Simulation summary

A Cl atom (bonded to Si, and to Ir of the surface) of intact adsorbed SiH3Cl on Ir(111) surface with a 1/4 ML (2×2) oxygen overlayer in fcc hollow sites (areal coverage of 0.98 per square nanometer) was studied in r²SCAN+rVV10 (remark: at best metastable, as a reacted form is lower), where its chlorine–silicon bond length equals 2.11 Å, its chlorine–iridium bond distance to the surface equals 2.55 Å and its vertical distance above the highest heavy atom of the adsorbate-free surface equals 1.4 Å.